First-principles data

non-crystalline InGaZnO4, Ga atom (bonded to 4 O; 2.88 Å from the defect) at interstitial H (charge -1; as a hydroxyl; nearest metals Ga at 2.4 Å, Ga at 2.5 Å, Ga at 2.7 Å, In at 2.8 Å and Ga at 2.9 Å) by HSE06 on r2SCAN geometries (remark: such values missed their lab check; a learned potential made the glass; it may ionize in a larger cell; metals trap two of the electrons, and in HSE06 such forms are almost never as stable as charge +1; the sign means little, as η is near 1) → ⁷¹Ga QCC (C_Q) 19.0 MHz